Calculated properties

## hexagonal Pd3Pt3GeSi2 (P-6, #174)
r2SCAN+rVV10 results
remark: doubtful: it includes the strain energy of another functional's geometry
formation energy: -0.68 eV/atom